amorphous 5:1:6 indium-gallium-zinc oxide, O atom (bonded to 2 In and 1 Zn; 1.52 Å from the defect) at interstitial H (charge +1; as a hydroxyl; nearest metals Zn at 2.2 Å, In at 2.5 Å, Zn at 2.5 Å, In at 2.5 Å and In at 2.6 Å) by r2SCAN (remark: not checked against measurements; a learned potential made the glass; without the cell's charged background, about 0.2 eV higher per unit of positive charge; with the core hole its sign may differ) -> initial-state O 1s binding-energy shift (relative to its element's mean in the defect-free film) -0.05 eV, initial-state O 1s binding-energy shift (relative to the same atom without the defect) 0.35 eV